First-principles data

2H-CuYO2, Pb_Cu center, sublattice concentration 1/8 | r²SCAN | calculated largest gap near EF 0.821 eV | calculated energy gap between occupied and unoccupied states 0.000 eV [measured: undoped CuYO2 (phase not stated): optical gap = 3.5 eV]
Al3Ni3PtCo (Pm, monoclinic), C_i⁰ center, 24 atoms per supercell, pure elements as reference | r²SCAN | E_f 1.7 eV
CuAuTiHf(110) surface (P4mm, tetragonal), d_slab = 9.3 Å | r²SCAN | DOS within ~0.2 eV of EF 0.638 states/eV per atom
V3Al (Pm-3n), In substituting for Al, 1 in 8 | optB88-vdW (remark: doubtful: it includes the strain energy of another functional's geometry) | ΔE_sub 1.0 eV
MgTi2O4 (R3m), S substituting for O (site 4 of 4), 1 in 16 | HSE (remark: doubtful: the cells may differ in a second way, such as a distortion that only some of them made, so their differences needn't come from the stated change) | ΔE_sub 3.4 eV
SrPdAgAs2 (P4/nmm) | r2SCAN-L (remark: doubtful: it includes the strain energy of another functional's geometry) | formation energy from the elements -0.7 eV/atom
Li2NiIn (F-43m), (110) surface, 4.3 Å film | r²SCAN | calculated energy band gap 0.0 eV
Bi2MnMgS4Cl2(010) surface (C2/m, monoclinic), d_slab = 7.7 Å | N12-SX (remark: not the ground state) | maximum local spin moment 4.365 Bohr magnetons
iron monosilicide (Pm-3m, cubic), Os_Fe center, x_Os = 12.5% | r2SCAN+SOC | DOS within ~0.4 eV of EF 0.340 states/eV per atom
tetragonal CuSrO2 | SOGGA | DOS within ~0.4 eV of EF 0.215 states/eV per atom
Ti5O2, (001)-oriented film, approx. thickness 8 Å, Hf instead of the outermost Ti | rev-vdW-DF2 | workfunction 3.0 eV
K4Cu2SbBi (Amm2, orthorhombic), Hg_Cu center, sublattice concentration 1/8 | r²SCAN | cell parameter a 6.334 Å | cell parameter along the b axis 10.62 Å | c 8.074 Å | doped-site bond distance d_avg, averaged over the 3 nearest neighbours 2.864 Å | atomic volume change ΔΩ/Ω0 1.894 %